Q: What does HSE06 give for Na2CdNiCl6 (R3)?
A: The highest Ni on-site moment magnitude within atom-centered spheres is 1.71 μB.

Task: estimate the r2SCAN result for rhombohedral Ga$_{2}$Co$_{3}$Nb$_{2}$ (R3m, rhombohedral).
Answer: elastic shear modulus 95.6 GPa, Young's modulus of elasticity 245 GPa, transverse contraction ratio 0.28, theoretical density 8.53 g/cm3, bulk modulus −V(∂P/∂V) 187 GPa and universal elastic anisotropy index 0.06

Q: What does r2SCAN+rVV10 shifted to the HSE06 gap give for monoclinic In$_{2}$H$_{2}$Te$_{2}$SO$_{11}$ (C2/c, monoclinic)?
A: The RI at 589 nm (along b) is 1.87, the refractive index at 589 nm in a direction 31° from the a axis is 1.89 and the principal refractive index at 589 nm (axis inclined 49° to c) is 1.90.

Q: What does r2SCAN give for tetragonal AlNi$_{3}$Ca$_{2}$As$_{4}$ (P$\bar{4}$m2, tetragonal)?
A: The 400–700 nm absorption cross section per volume of a sphere in water in the small-particle limit is 14 μm²/μm³ and the 700–1350 nm absorption cross section per volume of a sphere in water in the small-particle limit is 9.5 μm²/μm³.